Boltzmann equation in r2SCAN predicts that ScAsTe [Pnma, orthorhombic] has an off-diagonal share of the lattice thermal conductivity at room temperature from r2SCAN Boltzmann transport of 3.61 %, a κ<sub>ph</sub> anisotropy (most conductive over least conductive direction) at room temperature in r2SCAN of 1.7, a lattice thermal conductivity along the least conductive direction at room temperature (r2SCAN) of 3.39 W/m·K, a mean relative phonon linewidth at room temperature (r2SCAN) of 1.1 % and a lattice thermal conductivity (κ<sub>xx</sub> + κ<sub>yy</sub> + κ<sub>zz</sub>)/3 at room temperature (r2SCAN, BTE) of 4.50 W/m·K. r²SCAN predicts that Sc<sub>5</sub>Zr<sub>3</sub>N<sub>8</sub> [R-3m, rhombohedral] has a phonon-limited resistivity at room temperature along the most conductive direction (r2SCAN, with any spin-orbit correction) of 11.73 μΩ-cm and a phonon-limited resistivity–density product at room temperature of 64.3 μΩ cm g/cm³. r2SCAN+rVV10 gives AuScS<sub>2</sub> [R-3m, rhombohedral] a B<sub>0</sub> of 74 GPa. AMSET without the carriers' screening of phonons (r2SCAN's bands fitted to HSE06's, with spin-orbit coupling) gives LaBi<sub>3</sub>Te<sub>6</sub> [P2<sub>1</sub>/m, monoclinic] a POP share of the total electron scattering rate at 900 K (pure crystal) of 98 %, a best-to-worst-axis S²σ ratio at 900 K from AMSET, at the electron concentration that maximizes the best-axis S²σ of 3.2, an AMSET-calculated best-axis power factor (PF) at 900 K, maximized over electron concentration of 8.0 μW/(cm K²), an electron conductivity σ<sub>n</sub> at 900 K (10¹⁹ electrons/cm³, AMSET) of 55 S/cm and an AMSET-calculated mobility at 900 K for an electron concentration of 10¹⁹ cm⁻³ of 11 cm² V⁻¹ s⁻¹. r²SCAN gives HoTiFe<sub>8</sub>Co<sub>3</sub> [Imm2, orthorhombic] a mean atomic volume of 13.1 Å^3/atom. r²SCAN gives Zr<sub>2</sub>CoGa<sub>8</sub> [P4/mmm, tetragonal] a G-modulus of 52 GPa and an elastic modulus (E) of 136 GPa. Experiment gives TiO2 (anatase, I41/amd) a smallest direct gap of 3.5 eV. HSE gives TiO<sub>2</sub>(B) [C2/m, monoclinic] a calculated E<sub>g</sub> (direct) of 4.58 eV. r²SCAN gives Sr<sub>3</sub>Al<sub>3</sub>N<sub>5</sub> [P-1, triclinic] a low-frequency dielectric constant of 15.0. As measured, Mn3Si (Fm-3m) has a formation enthalpy of -137 kJ/mol (298 K). r²SCAN predicts that Mn3Si [I-4] has a formation enthalpy of -0.20 eV per atom. When Ta5Si3 (P63/mcm) is measured, the band gap is 0 eV (hexagonal, metallic, no gap). r²SCAN gives hexagonal Ta<sub>5</sub>Si<sub>3</sub> [P6<sub>3</sub>/mcm, hexagonal] a calculated VBM–CBM gap of 0.00 eV. As measured, CsLaZnTe3 (Cmcm) has a band gap of 2.12 eV (orthorhombic, approximate). HSE predicts that CsLaZnTe<sub>3</sub> [Cmcm, orthorhombic] has a calculated VBM–CBM gap of 2.27 eV. r2SCAN, for the best-conducting or the mean polarisation predicts that La4SnTe3 [Cmmm] (remark: above a zero of ε1 at 1.09 eV that is too damped to count) has a lowest plasmon energy for the electric field along the most conductive direction or averaged over directions of 13.56 eV. r²SCAN predicts that a (010) slab of CrB-type ZrSi has a surface energy of 2.13 J/m2. r²SCAN predicts that ZrCo<sub>4</sub>Al [F-43m, cubic] has a net magnetization of 0.90 Bohr magnetons per atom. r²SCAN gives K<sub>2</sub>ThS<sub>3</sub> [C2/m, monoclinic] an ε<sub>∞</sub> (r2SCAN) of 4.08. r²SCAN predicts that Ba<sub>3</sub>ThTe<sub>7</sub> [Imm2, orthorhombic] (temperature: 300, carriers: electrons, doping: 19) has a best-to-worst-axis S²σ ratio at room temperature from AMSET, at the electron concentration that maximizes the best-axis S²σ of 1000, a peak n-type ZT at room temperature with an assumed lattice thermal conductivity of 0.23, a deformation potential constant E<sub>1</sub> for electrons of 4.2 eV and an electronic relative permittivity ε<sub>el</sub> provided to AMSET of 8.2.